Formula & Space group & Case & Theory & Remark & Result \\
\hline
MgO & Fm$\bar{3}$m, No. 225 & $\mathrm{Ge_{Mg}}$ center, charge +1, spin 1/2, about Oh symmetry & hybrid DFT (HSE06) & this charge is never the stable one & integrated spin density summed over all Ge sites 0.36 electrons; integrated spin density summed over all Mg sites 0.05 electrons; integrated spin density summed over all O sites 0.60 electrons \\
rutile GeO$_2$ & P4$_2$/mnm, No. 136 & ($\mathrm{N_{O}}$–$\mathrm{N_{O}}$) defect complex, charge +1, spin 1/2, about C1 symmetry & PBEsol on HSE06 geometries & this charge is never the stable one & integrated spin density summed over all Ge sites 0.04 electrons; integrated spin density summed over all N sites 0.72 electrons; integrated spin density summed over all O sites 0.23 electrons \\